crystal, symmetry, system, method, result
MgCdZnO3, "P3m1, trigonal", -1.5% uniaxial strain along [1-100], r2SCAN-L, "energy relative to the unstrained cell 1.047 meV/atom; uniaxial stress, positive in tension -1.327 GPa"
Ga2PbBr6, "R3, rhombohedral", "-4.5% biaxial strain in the (0001) plane, other dimensions held", rVV10, "energy relative to the unstrained cell 17.91 meV/atom; mean in-plane stress, positive in tension -2.261 GPa"
InAl4N5, "Imm2, orthorhombic", -3% biaxial strain in the (001) plane, r2SCAN, "energy relative to the unstrained cell 18.90 meV/atom; mean in-plane stress, positive in tension -9.126 GPa"
4H-SiC, "P63mc, hexagonal", "+3% biaxial strain in the (10-10) plane, other dimensions held", PBEsol, "energy relative to the unstrained cell 31.04 meV/atom; mean in-plane stress, positive in tension 15.37 GPa"
In2Al2As3Sb, "R3m, rhombohedral", +2% uniaxial strain along [1-100], SG4, "energy relative to the unstrained cell 1.933 meV/atom; uniaxial stress, positive in tension 1.323 GPa"
Na2CaSnSTe3, "Cm, monoclinic", +1% biaxial strain in the (100) plane, PBEsol, "energy relative to the unstrained cell 0.476 meV/atom; mean in-plane stress, positive in tension 0.209 GPa"
KGaSnS4, "I-4, tetragonal", -1.5% biaxial strain in the (001) plane, rev-vdW-DF2, "energy relative to the unstrained cell 1.609 meV/atom; mean in-plane stress, positive in tension -0.613 GPa"
In2Ga2SSe3, Pm, -1% biaxial strain in the (001) plane, r2SCAN+D3(BJ), "energy relative to the unstrained cell 1.709 meV/atom; mean in-plane stress, positive in tension -1.061 GPa"
Mg3ZnO4, "R-3m, rhombohedral", "-1.5% uniaxial strain along [0001], other dimensions held", rigid-ion Morse (force field), "energy relative to the unstrained cell 2.151 meV/atom; uniaxial stress, positive in tension -4.909 GPa"
FeSeS, "Pmn21, orthorhombic", +2.25% shear strain between [010] and [001], revTPSS, energy relative to the unstrained cell 3.122 meV/atom; shear stress 3.010 GPa
LuCoC2, Amm2, +0.75% shear strain between [001] and [010], HSE12, energy relative to the unstrained cell 0.333 meV/atom; shear stress 1.256 GPa
LuCoH6, "R-3m, rhombohedral", "+2.25% biaxial strain in the (0001) plane, other dimensions held", r2SCAN, "energy relative to the unstrained cell 5.225 meV/atom; mean in-plane stress, positive in tension 5.092 GPa"